First-principles data

[HISS] a Si dangling bond (backed by three Si) with added F near the interface of SiO2 on Si0.75Ge0.25(001) strained to Si, 0.8 Å into the Si0.75Ge0.25 from interface 2 (remark: one site in one model; shallow levels aren't counted; a lower structure may be missing): sole stable charge state within the Si0.75Ge0.25 band gap = 0.00 e